Compound; Symmetry; System; Method; Remark; Shortest Ru–Al bond length at peak stress among bonds present in the unstrained crystal [angstrom]; d_max(Ru–Al) at peak stress over pairs that are neighbors at zero strain [angstrom]; Minimum Ru–Ru distance at maximum stress among atoms that are neighbors in the unstrained crystal [angstrom]; Longest Ru–Ru bond length at peak stress (bonds as defined in the unstrained crystal) [angstrom]; Minimum Al–Al distance at maximum stress among atoms that are neighbors in the unstrained crystal [angstrom]; Longest Al–Al bond length at peak stress (bonds as defined in the unstrained crystal) [angstrom]
RuAl (ruthenium aluminide); Pm-3m, #221; sheared along [11-1] on (112), cell otherwise free to relax; r2SCAN; "run without spin, though a magnetic state lies lower at the highest stress; past the first instability in r2SCAN"; 2.52; 2.97; 2.77; 3.19; 2.77; 3.19